DFT results

the gas-phase reaction CuCl(NH3) → CuCl + NH3 / r2SCAN-D4//PBE0-D3(BJ) (remark: this method missed its lab check) / bond dissociation enthalpy (BDE) at 298 K: 191.6 kJ/mol